Simulation summary

At the HSE level, Al4AsGa2P5 (P3m1) (-4.5% biaxial strain parallel to (0001), zero out-of-plane strain) shows a photon energy at which the absorption coefficient reaches 10 μm⁻¹ of 4.155 eV, an optical reflectivity at a wavelength of 589 nm of 23.72 %, a real part of the complex refractive index at 589 nm of 2.899, an absorption index k at 589 nm of 0.000, a real part of the complex refractive index at 193 nm of 2.529 and an absorption index k at 193 nm of 3.171.
According to r²SCAN, BaF6Os (R-3) (remark: doubtful: the run may have ended in a false, metastable or unconverged electronic or spin state) has a softest optical mode frequency at q = 0 (negative if unstable) of -324.1 cm^-1.
According to r²SCAN, AuInTe2 (I-42d) has a Hill shear modulus of 16.23 GPa, a Hill Young's modulus EH of 43.82 GPa, a C11 of 61.80 GPa, a C12 of 42.17 GPa, a C13 of 42.54 GPa and a C33 of 61.32 GPa.
According to TM, Cd5Cu (P4/mmm) has a density of states N(E) averaged over approximately EF ± 0.2 eV of 0.353 states/eV per atom.
In experiments on La2MnNiO6 (double perovskite), the ordered moment is 3 μB (ceramic, for Mn, neutron diffraction). According to PBEsol+SOC, rhombohedral double perovskite La2MnNiO6 has a largest local spin magnetic moment μ_spin of 2.853 μ_B and a maximum magnitude of the site-projected orbital moment of 0.124 μ_B.
According to r²SCAN, C14H18Br2At2N2 (P-1) (-0.75% [100] uniaxial strain) has a d_max from N to its first coordination shell of 1.354 angstrom.
At the HSE level, Ca3W2O7 (I4/mmm) shows a theoretical VBM–CBM gap of 0.00 eV.
According to r²SCAN, As2Ga5Sb3 (I-4m2) (+1.6% [110] uniaxial strain) has a theoretical lowest direct band-gap energy E_dir of 0.291 eV.
According to PET-MAD-S 1.6 (machine-learned potential), Al2Ba2O5 (P4/mmm) (under an applied pressure of 20 GPa) has a Hill shear modulus of 104.4 GPa, a Hill Young's modulus EH of 269.7 GPa, a C11 of 313.6 GPa, a C12 of 224.3 GPa, a C13 of 137.7 GPa and a C33 of 324.9 GPa.
According to MS1, Y2ZnAl (P4/mmm) has a theoretical VBM–CBM gap of 0.00 eV.
According to r2SCAN+D3(BJ)-ATM, Rb2Sb2Si (Ibam) (biaxially strained by -0.5% in the (010) plane) has a cell volume per atom of 38.2 Å3/atom.
According to GFN1-xTB (tight binding), NbS2 (P-6m2) (at 4 GPa) (remark: doubtful: it relaxed to a cell whose proportions differ from the given one's by over 8%) has a cell volume per atom of 16.3 Å3/atom.